Simulation summary

DFT (r2SCAN) run on amorphous InGaZnO4 (cooled at 3 K/ps), Ga atom (neighbours O at 1.81, 1.81 and 1.87 Å; nearest metal Zn at 2.82 Å; 1.55 Å from the defect) with the most spin in its sphere at an O vacancy (charge +1; the missing O was bonded to 2 In, 1 Ga and 1 Zn; nearest metals Ga at 1.5 Å, Zn at 2.0 Å, In at 2.1 Å, In at 2.6 Å and Zn at 3.3 Å) (remark: not checked against measurements; a learned potential made the glass; this method's Ga and In couplings were 30 to 70% too small in two measured radicals; the isotropic part lacks core polarization; this form is never the stable one in HSE06) finished: A_iso(⁶⁹Ga) = 1090 MHz, smallest-magnitude principal value of the ⁶⁹Ga hyperfine tensor = 1036 MHz, ⁶⁹Ga hyperfine principal value (intermediate in magnitude) = 1039 MHz, largest-magnitude ⁶⁹Ga A-tensor principal component = 1196 MHz
DFT (r2SCAN) run on am-Ga₂O₃, Ga atom (neighbours O at 1.82, 1.87 and 1.90 Å; nearest metal Ga at 2.99 Å; 2.2 Å from the defect) with the most spin in its sphere at interstitial H (charge 0; as a hydroxyl; nearest metals Ga at 2.2 Å, Ga at 2.6 Å, Ga at 2.7 Å, Ga at 2.7 Å and Ga at 2.7 Å) (remark: not checked against measurements; a learned potential made the glass; this method's Ga and In couplings were 30 to 70% too small in two measured radicals; the isotropic part lacks core polarization; this form is never the stable one in HSE06) finished: A_iso(⁶⁹Ga) = 3252 MHz, smallest-magnitude principal value of the ⁶⁹Ga hyperfine tensor = 3162 MHz, ⁶⁹Ga hyperfine principal value (intermediate in magnitude) = 3163 MHz, largest-magnitude ⁶⁹Ga A-tensor principal component = 3431 MHz
LAK on r²SCAN geometries run on gallium zinc oxide (amorphous, 1 Ga per 1 Zn), Ga atom (neighbours O at 1.85, 1.91 and 1.92 Å; nearest metal Ga at 2.91 Å; 1.83 Å from the defect) with the most spin in its sphere at an O vacancy (charge +1; the missing O was bonded to 1 Ga and 3 Zn; nearest metals Ga at 1.8 Å, Zn at 2.1 Å, Zn at 2.7 Å, Ga at 2.8 Å and Zn at 3.1 Å) (remark: not checked against measurements; a learned potential made the glass; the isotropic part lacks core polarization; this form is never the stable one in HSE06) finished: A_iso(⁶⁹Ga) = 3037 MHz, smallest-magnitude principal value of the ⁶⁹Ga hyperfine tensor = 2953 MHz, ⁶⁹Ga hyperfine principal value (intermediate in magnitude) = 2955 MHz, largest-magnitude ⁶⁹Ga A-tensor principal component = 3203 MHz
LAK on r²SCAN geometries run on gallium zinc oxide (amorphous, 5 Ga per 1 Zn), Ga atom (neighbours O at 1.92, 1.94, 1.96, 2.01 and 2.02 Å; nearest metal Ga at 3.00 Å; 3.81 Å from the defect) at an O vacancy (charge +1; the missing O was bonded to 2 Ga and 1 Zn; nearest metals Ga at 1.6 Å, Ga at 1.7 Å, Zn at 2.2 Å, Ga at 2.9 Å and Ga at 3.2 Å) (remark: not checked against measurements; a learned potential made the glass; the isotropic part lacks core polarization; this form is never the stable one in HSE06) finished: A_iso(⁶⁹Ga) = 63.0 MHz, smallest-magnitude principal value of the ⁶⁹Ga hyperfine tensor = 59.9 MHz, ⁶⁹Ga hyperfine principal value (intermediate in magnitude) = 60.7 MHz, largest-magnitude ⁶⁹Ga A-tensor principal component = 68.5 MHz